When neutral V_{Ag} (next to 8 Ag and 4 Zn) in MgAg6Zn (P4/mmm) (32-atom cell, from the pure elements) is calculated with r2SCAN, the E_f is 0.64 eV.